Calculated properties

PdSr₃Ba in Pm-3m, No. 221 by hybrid DFT (HSE06) -> formation energy -0.32 eV atom⁻¹
Cu₂PtPd₂ in Pm, No. 6 by PET-OMat-S (machine-learned potential) -> formation energy -0.05 eV atom⁻¹
Al₄Pd₅Mg in P4/mmm, No. 123 by PET-MAD-S 1.6 (machine-learned potential) -> formation energy -0.88 eV atom⁻¹
ordered Cd₀.₂Zn₀.₈Se₀.₄Te₀.₆ in Cm, No. 8 by vdW-DF2 (remark: doubtful: it includes the strain energy of another functional's geometry) -> formation energy -0.54 eV atom⁻¹
Mo₃Ta₄ in R-3m, No. 166 by r2SCAN-L -> formation energy -0.17 eV atom⁻¹
Bi₂CdK₄ in R-3m, No. 166 by DFT (LDA) (remark: doubtful: it includes the strain energy of another functional's geometry) -> formation energy -0.37 eV atom⁻¹
ordered TiSnS₀.₅Se₃.₅ in Cm, No. 8, freestanding sheet, 1-layer slab by DFT (LDA) (remark: doubtful: it includes the strain energy of another functional's geometry) -> formation energy -0.67 eV atom⁻¹
ordered Sn₀.₅Ge₀.₅Se₂ in C2/c, No. 15, freestanding sheet, 1-layer slab by DFT (LDA) (remark: doubtful: it includes the strain energy of another functional's geometry) -> formation energy -0.18 eV atom⁻¹
In₃NP₂ in Imm2, No. 44 by PET-MAD-S 1.6+D3(BJ) (machine-learned potential) -> formation energy -0.21 eV atom⁻¹
TiZr₂S₃Se₃ in Cm, No. 8, freestanding sheet, 1-layer slab by r2SCAN+rVV10+SOC (remark: doubtful: it includes the strain energy of another functional's geometry) -> formation energy -1.54 eV atom⁻¹
Nb₂TiGe in Cmcm, No. 63 by DFT (PBEsol) -> formation energy -0.31 eV atom⁻¹
Cu5P2 in Ibam by PET-OMAD-S (machine-learned potential) -> formation energy -0.05 eV atom⁻¹